Calculated properties

Crystal  System  Method  Remark  Result
methylated amorphous SiO2 as a model for SiOCH, with 2.8 Si–CH3 nm⁻² and 1.4 OH nm⁻²  trimethylaluminium adsorbed, 1.45 nm² of surface per supercell  r2SCAN+rVV10  one patch of a glass that a learned potential made; the slab may have a lower form  dipole moment change per cell upon adsorption (positive end outward = positive) -0.36 e Å; ZPVE contribution to the adsorption energy 0.07 eV; entropy change upon adsorption within the harmonic approximation, T = 250 °C, p = 1 bar -185 J/(mol K)
bare W(110)  W(CO)6 adsorbed, 1.13 nm² cell  r2SCAN+rVV10  the adsorbed molecule has a nearly broken bond  dipole moment change per cell upon adsorption (positive end outward = positive) -0.08 e Å; Δφ on adsorption 0.13 eV; ZPVE contribution to the adsorption energy -0.11 eV; entropy change upon adsorption within the harmonic approximation, T = 250 °C, p = 1 bar -231 J/(mol K)
pristine Mo(110)  bis(diethylamino)silane adsorbed, 1.12 nm² of surface per supercell  r2SCAN+rVV10  crowded by its periodic images  dipole moment change per cell upon adsorption (positive end outward = positive) 0.76 e Å; Δφ on adsorption -1.26 eV; ZPVE contribution to the adsorption energy -0.04 eV; entropy change upon adsorption within the harmonic approximation, T = 250 °C, p = 1 bar -239 J/(mol K)
clean TiN (100) facet  MoF6 adsorbed, 1.16 nm² of surface per supercell  r2SCAN+rVV10  a structure isn't fully relaxed  dipole moment change per cell upon adsorption (positive end outward = positive) -1.52 e Å; Δφ on adsorption 2.33 eV; ZPVE contribution to the adsorption energy 0.03 eV; entropy change upon adsorption within the harmonic approximation, T = 250 °C, p = 1 bar -194 J/(mol K)